Simulation summary

## Mg2YGa4(001) (C2/c), d_slab = 8.6 Å
r2SCAN meta-GGA results
computed band gap Eg: 0.0 eV